First-principles data

AM05 run on Ba4Au3Zn (Pmm2) finished: density of states within about 0.4 eV of the Fermi level = 0.660 states/eV per atom
r2SCAN+D3(BJ) run on Nb2W2S7Se (P1), neutral Se-on-W antisite (next to 5 S and 1 Se), 24-atom cell finished: density of states within about 0.4 eV of the Fermi level = 0.320 states/eV per atom
DFT (LDA) run on rock salt CdO (remark: doubtful: the average over energy may be far from the value at the Fermi level itself, and can even change the other way) finished: density of states within about 0.4 eV of the Fermi level = 0.283 states/eV per atom
MS1 run on Zr2VNi3 (R-3m), v_Zr[0] defect, 24-atom cell finished: density of states within about 0.4 eV of the Fermi level = 0.956 states/eV per atom, spin polarisation near the Fermi level = 5.79 %, net spin moment of the cell = 7.243 μB, largest spin moment on one atom = 1.332 μB
DFT-r2SCAN run on Hf3UN4 (Pm-3m) finished: density of states within about 0.4 eV of the Fermi level = 0.544 states/eV per atom, shear modulus (Hill average) = 165.7 GPa, Young's modulus (Hill average) = 413.1 GPa, highest zone-centre vibration of the computed cell = 493.6 cm⁻¹, energy of mixing from UN and HfN in the Fm-3m structure = 28.61 meV/atom, Poisson's ratio (Hill average) = 0.247
DFT-PBEsol run on HfNi9Si2 (P4/mmm), V_Ni[0] defect (site 2 of 4), 48-atom cell finished: density of states within about 0.4 eV of the Fermi level = 0.568 states/eV per atom
DFT-r2SCAN run on Y2ZrIr3 (P63/mmc) finished: density of states within about 0.4 eV of the Fermi level = 0.575 states/eV per atom
optB88-vdW run on TaIrCu4 (F-43m) finished: density of states within about 0.4 eV of the Fermi level = 0.347 states/eV per atom
DFT-r2SCAN run on Mg3WPt12 (P4/mmm), Sn_Mg defect (site 1 of 2), 1 in 6 finished: density of states within about 0.4 eV of the Fermi level = 0.603 states/eV per atom
DFT-PBEsol run on HfTi7C2N2 (Pmm2), neutral N-on-C antisite (site 1 of 2), 36-atom cell finished: density of states within about 0.4 eV of the Fermi level = 0.569 states/eV per atom
DFT-PBEsol run on MgY2Cu2 (P4/mbm) finished: density of states within about 0.4 eV of the Fermi level = 0.867 states/eV per atom
r2SCAN-L run on cubic BaFeO3 (Pm-3m) finished: density of states within about 0.4 eV of the Fermi level = 0.226 states/eV per atom, largest spin moment on one atom = 3.000 μB